Computed values

According to PBEsol on HSE06 geometries, N on O's site next to Y on Al's site in alpha-Al2O3 in R-3c (charge 0, spin 1/2, about C1 symmetry, nucleus: N with 3 Al at 1.88 to 1.99 Å and 1 Y at 2.31 Å, part of the defect and with the most spin) has an isotropic part of the nitrogen-14 hyperfine tensor of 17.7 MHz, a dipolar hyperfine coupling T of ¹⁴N (A∥ = A_iso + 2T) of 35.0 MHz, a ¹⁴N nuclear quadrupole coupling constant of 5.52 MHz and a Voronoi spin population of the atom of 0.762 electrons.
At the r2SCAN with a full core hole level, an O atom (neighbours Ga at 1.94 Å (which has 5 O), In at 2.08 Å (4 O), In at 2.19 Å (6 O); 3.5 Å from the defect) at an O vacancy (charge 0; the missing O was bonded to 2 In and 2 Ga; nearest metals Ga at 1.7 Å, In at 1.8 Å, In at 2.4 Å, Ga at 2.5 Å and In at 3.3 Å) in amorphous InGaZnO4 of low density (5.53 g/cm³) (1 eV broadening, energy scale calibrated to ZnO's measured peak) (remark: not checked against measurements; a learned potential made the glass) shows a X-ray absorption cross-section σ at O K-edge peak 1 of 3 of 1.05 Mb, a peak absorption cross section at the oxygen K edge (2nd peak out of 3) of 0.63 Mb and a peak absorption cross section σ_peak at the oxygen K edge (3rd peak out of 3) of 0.48 Mb.
At the PBE0-D3(BJ)//ωB97X-D3(BJ) level, the gas-phase addition of HF to MoOCl4 to form Mo(OH)Cl4F (remark: not checked against measurements) shows a singlet TS enthalpy relative to isolated reactants (T = 298 K) of 98.5 kJ/mol.
At the r2SCAN molecular dynamics level, one impact of a neutral 50 eV Ar atom on pristine ruthenium (0001) surface (normal incidence, impact parameters 1.49 and 1.54 Å to two top-layer Ru atoms, slab at 0 K, depth measured from the topmost host atom, positive inward) (remark: one trajectory, not a mean) shows a change in potential energy ΔU at t = 29 fs of 23.68 eV, a change in potential energy ΔU at t = 86 fs of 31.77 eV, a change in potential energy ΔU at t = 155.6 fs of 29.21 eV, a change in potential energy ΔU at t = 220.6 fs of 21.95 eV, a change in potential energy ΔU at t = 261.3 fs of 18.50 eV and a change in potential energy ΔU at t = 303.7 fs of 18.22 eV.
According to r2SCAN meta-GGA, an O atom (bonded to 3 In; 3.24 Å from the defect) at an O vacancy holding one H (charge +1; as H on metal; the missing O was bonded to 2 In and 2 Zn; nearest metals Zn at 1.9 Å, In at 2.3 Å, Zn at 2.6 Å, In at 2.7 Å and Zn at 3.1 Å) in amorphous In-Zn mixed oxide with a molar In-to-Zn ratio of 1:2 (remark: such values missed their lab check; a learned potential made the glass) has a C_Q(¹⁷O) of 4.28 MHz and an EFG asymmetry parameter η of 0.70.
According to harmonic transition-state theory on r2SCAN+rVV10//rev-vdW-DF2, the elementary step CoH(PF3)4* → Co(PF3)4* + H* on CoSi(100) (Co/Si termination, Cl precoverage 6.4 nm⁻²) (slab cell with a surface area of 1.56 nm²) (remark: the same calculation in rev-vdW-DF2 missed its lab check on clean surfaces' barriers; the slab's lower magnetic state isn't used; may be too fast, as any rise to the separated fragments isn't counted) has a log₁₀ of the forward rate constant kf (s⁻¹) at 200 °C of -1.1, a log₁₀ of the forward rate constant kf (s⁻¹) at 300 °C of 1.1, a log₁₀ of the forward rate constant kf (s⁻¹) at 400 °C of 2.7 and a log10 of the unblocked reaction probability per gas-surface encounter at 300 °C (no blocking by the layer) of -11.9.
At the rev-vdW-DF2 level, the reaction RhF6* → RhF5* + F* on Si-terminated MnP-type RhSi(011) (axes b < a < c) precovered with 12.6 H per nm² (1.58 nm² cell) (remark: this method missed its lab check on clean surfaces' barriers; any barrier to entering the layer is left out) shows a TS energy vs. gas-phase reactant of -5.15 eV.
At the r2SCAN molecular dynamics level, the recoil ejection of HfF2 from the surface of amorphous HfO2 with 6.7 OH per nm², then modified (OH replaced by F: 3.3 per nm²) (kick along the outward normal to the group HfF2 as a whole with ligands that it shared with its neighbours, which has 4 Hf-O and 1 F-Hf bonds to the surface and whose Hf lies 1.91 Å below the highest atom, 1.19 nm² cell at 0 K, one trajectory after a recoil of 13.9 eV) (remark: may be off, as the trajectory didn't conserve energy well; a learned potential made the glass) shows a change in potential energy ΔU at t = 263.28 fs of 9.91 eV.
According to r2SCAN+rVV10, the reaction O-H* + Ti(OEt)4 → O-Ti(OEt)3* + EtOH (first ligand exchange) on hydroxylated anatase TiO2(001) with 4.7 terminal OH/nm² (in-plane supercell area 1.28 nm²) (remark: not checked against measurements; other bonds change too; the path is probably at a poor site) has an energy of reaction between isolated reactants and isolated products of -0.90 eV and an energy required to desorb the gaseous product of 0.69 eV.
At the r2SCAN-D4//ωB97X-D3(BJ) level, the gas-phase metathesis WCl6 + Al(N(CH3)2)3 → W(N(CH3)2)Cl5 + Al(N(CH3)2)2Cl (remark: not checked against measurements) shows an enthalpy of the singlet transition state for step 2 of 2 relative to the separated reactants at 298 K of -27.0 kJ/mol.
According to r2SCAN+rVV10//rev-vdW-DF2, CHCHCCHCH* dissociation to CHCHCCHC* + H* at the (100) surface of rhodium (remark: not checked against measurements) has a ΔE_rxn (species adsorbed separately) of 0.30 eV.
At the PBEsol at r2SCAN's lattice level, a defect pair of a substitutional N impurity at the O site and a vacancy on the O sublattice in cubic Y2O3 (C1-symmetric defect with net charge +1) shows a shortest N–Y bond length at the defect of 2.175 Å.
At the G0W0@ωB97X-D3(BJ)//ωB97X-D3(BJ) level, gaseous hmds (name: bis(trimethylsilyl)aminyl radical) (remark: not checked against measurements) shows a binding energy of occupied level 13, counted from the highest, with levels of like energy grouped of 14.6 eV, a binding energy of occupied level 14, counted from the highest, with levels of like energy grouped of 15.0 eV, a binding energy of occupied level 15, counted from the highest, with levels of like energy grouped of 16.3 eV, a binding energy of occupied level 16, counted from the highest, with levels of like energy grouped of 16.5 eV, a binding energy of occupied level 17, counted from the highest, with levels of like energy grouped of 22.0 eV and a binding energy of occupied level 18, counted from the highest, with levels of like energy grouped of 22.3 eV.
At the r2SCAN meta-GGA level, the (001) surface of Bi2O2Se in I4/mmm (anti-ThCr2Si2-type structure, 18.4 Å slab, with a stepped cut in a cell of 3.89 × 7.79 Å) (remark: the clean faces are a reconstruction, which may need heat to form; may depend on the slab's thickness; may be a surface state) shows an ionisation potential (vacuum level minus highest occupied level) of 5.41 eV.
According to PBE0-D3(BJ)//ωB97X-D3(BJ), the reactant complex of the gas-phase protolysis Cu(iPr-amd) + (CH3)3CNH2 → Cu((CH3)3CNH) + HiPr-amd (singlet; HiPr-amd: N,N'-diisopropylacetamidine, iPr-amd: N,N'-diisopropylacetamidinate) (remark: not checked against measurements) has an enthalpy change from the free reactants at 298 K of -145.4 kJ/mol.
According to r2SCAN with HSE06 band edges, Gd on Zn's site in Zn4SeS3 in P-43m (an ordered alloy) (remark: a charge may not be stable; the carriers may be the host's own; a further charge may be stable; this method missed its lab check) has a highest stable charge state of 1 e.
At the rev-vdW-DF2//r2SCAN+rVV10 level, the reaction Zr(HCOO)3* + F* → Zr vacancy + ZrF(HCOO)3(g) at a top Zr atom (originally bonded to 6 F; already out on the surface, 6.4 Å from its lattice site) on fluorine-terminated m-ZrO2(-111) with a F surface density of 18.0 nm⁻² (restructured surface, 1.33 nm² supercell) (remark: not checked against measurements; includes a rearrangement of the surface; the surface has many rebuilt forms, and lower ones may exist; the surface is metastable, as it has a lower form) shows an energy to desorb the etch product of 2.96 eV.
According to ωB97X-D3(BJ), the product complex of the gas-phase ligand exchange ZnCl2 + Al(N(CH3)2)3 → Zn(N(CH3)2)Cl + Al(N(CH3)2)2Cl (singlet) has a r_Al–Cl (bond formed during the reaction) of 2.13 Å and a Mayer bond order of the new Al–Cl bond made by the reaction of 1.16.
At the harmonic transition-state theory on RPBE//rev-vdW-DF2 level, the elementary step Al(CH3)2(ads) + ZrF4(ads) → Al(CH3)2F(ads) + ZrF3(ads) on Al-terminated D0_23 ZrAl3(110) (remark: the saddle has no imaginary mode on a rigid slab) shows a common logarithm of the rate constant of the forward reaction in s⁻¹ per site, at 200 °C and unit coverages of 6.6, a common logarithm of the rate constant of the forward reaction in s⁻¹ per site, at 300 °C and unit coverages of 7.7, a common logarithm of the rate constant of the forward reaction in s⁻¹ per site, at 400 °C and unit coverages of 8.5 and a log10 of the reverse rate coefficient in s⁻¹ per surface site at 300 °C, for unit coverages of the reacting species of 10.2.
At the HSE06 hybrid DFT level, O_i defect in amorphous In-Ga-Zn oxide, cation ratio In:Ga:Zn = 1:3:2 (remark: a learned potential made the glass; not checked against measurements; it may sooner change its charge at most sites; a lower hop is often missed) shows a standard deviation over sites of the lowest single-hop barrier (charge 0, the O-O bond passes to another pair of O) of 0.23 eV.
At the r2SCAN meta-GGA level, GaSb (F-43m) with Be on 3.12% of the Ga sites (5.5×10²⁰ cm⁻³) (periodic array of neutral dopants, at the undoped r2SCAN+rVV10 lattice, no spin-orbit coupling) (remark: not checked against measurements) shows a free-hole-to-acceptor ratio p/NA of 1.
According to r2SCAN meta-GGA, bulk GaSb (F-43m) in which 1.56% of the gallium sites are occupied by tin (impurity density 2.7×10²⁰ cm⁻³) (regular array of uncharged dopant atoms, r2SCAN+rVV10-optimized cell of the undoped host, spin-orbit effects omitted) (remark: not checked against measurements) has a number of free electrons per dopant atom of 1.
At the PBEsol ΔSCF on r2SCAN+rVV10 geometries level, an Al atom (in C4H10AlO; bonded to O and C, and to 2 O of the surface) of the adsorbed product of the step O-H* + AlMe2(OiPr) → O-AlMe(OiPr)* + CH4 on hydroxylated ZnO(10-10) surface of wurtzite with 3.0 terminal OH, 3.0 bridging OH and 3.0 H2O molecules per nm² (areal coverage of 0.75 per square nanometer) (remark: not checked against measurements; the product may have lower forms) shows an Al 2p3/2 core-level shift relative to Al bonded to O and 2 C in gas-phase AlMe2(OiPr) of -1.34 eV.
At the HISS level, a defect pair of a substitutional S impurity at the O site and a substitutional Sn impurity at the Si site in low quartz (SiO2) (net spin moment: 1 μB for charge +3, 0 μB for charge +2, metastable defect configuration for charge +2) (remark: it has rearranged away from the named sites; one charge is never the lowest (negative U); an unsure charge correction; such values missed their lab check) shows a 0 K emission peak width (FWHM) for capture of a CBM electron by the +3 charge state of 0.60 eV.